DFT results

| compound | space group | system | method | remark | result |
|---|---|---|---|---|---|
| HgSnAs2 | I-42d, no. 122 | - | r²SCAN+rVV10 | - | elongation of the equilibrium shape 1.03; flatness of the equilibrium shape 1; mean surface energy of the equilibrium shape 0.574 J/m²; formation energy of a 5 nm particle 0.091 eV per atom; sphericity of the equilibrium shape 0.96 |
| BaLaGaO4 | P212121, no. 19 | - | DFT (r2SCAN) | - | shear modulus 49 GPa; Young's modulus 128 GPa |
| trisodium oxybromide antiperovskite | - | - | DFT (r2SCAN) | - | calculated band gap 2.59 eV |
| cubic Laves phase CaNi2 | - | - | DFT (r2SCAN) | - | shear modulus 45 GPa; Young's modulus 117 GPa |
| Y4Se3S2 | C2/m, no. 12 | (101) facet | DFT-PBEsol | - | surface energy 0.55 J/m² |
| Ba7U7O24 | P1, no. 1 | - | r²SCAN+U | - | mass that the first step gives off as O2 1.6 % |
| Sr5CaNb36O96 | C2, no. 5 | - | DFT (r2SCAN) | - | density 4.99 g/cm³; energy above competing phases 17 meV/atom; cohesive energy 6.70 eV/atom |
| Ca4PtCu3 | Pmm2, no. 25 | - | DFT (r2SCAN) | - | shear modulus 24 GPa; Young's modulus 60 GPa |
| Ti4Sb2O11 | C2/c, no. 15 | - | HSE06 with spin-orbit coupling where it matters, over all directions | - | mean electron effective mass 1.55 electron masses |
| Hf8CN4 | R-3m, no. 166 | - | DFT (r2SCAN) | - | density 13.26 g/cm³; energy above competing phases 59 meV/atom; cohesive energy 7.34 eV/atom; states at Fermi level 0.45 per eV per atom |
| Ba2Nd2Cu2Ti2O11 | P4/mmm | - | DFT (r2SCAN) | 4f levels left out | calculated band gap 0.48 eV |
| copper(I) dicyanamide | Cmcm, no. 63 | interstitial zinc atom | the study of a defect in DD-RSH-CAM (with r²SCAN+rVV10's lattice and size correction) | - | defect's donor level by DD-RSH-CAM, below the conduction-band bottom 1.84 eV; defect's acceptor level by DD-RSH-CAM, above the valence-band top 4.70 eV; defect's deepest level by DD-RSH-CAM, from the nearer band edge 1.87 eV |